{"formula": "AgZnGaTe3", "sg": "C2221", "case": "start: r²SCAN", "xc": "G0W0@r2SCAN", "smallest direct quasiparticle gap from G0W0 on top of r2SCAN [eV]": 1.57, "difference between the direct and fundamental band gaps (G0W0 from r2SCAN) [eV]": 0.00}
{"formula": "InCl (indium(I) chloride)", "sg": "P63mc", "xc": "G0W0@r2SCAN", "smallest direct quasiparticle gap from G0W0 on top of r2SCAN [eV]": 3.76, "difference between the direct and fundamental band gaps (G0W0 from r2SCAN) [eV]": 0.14}
{"formula": "RbHTeO3", "sg": "P1", "xc": "G0W0@r2SCAN", "smallest direct quasiparticle gap from G0W0 on top of r2SCAN [eV]": 6.37, "difference between the direct and fundamental band gaps (G0W0 from r2SCAN) [eV]": 0.11}
{"formula": "wurtzite zinc selenide", "experiment": "band gap = 2.8 eV (wurtzite, 0 K, direct)", "xc": "G0W0@r2SCAN", "smallest direct quasiparticle gap from G0W0 on top of r2SCAN [eV]": 2.77, "difference between the direct and fundamental band gaps (G0W0 from r2SCAN) [eV]": 0.00}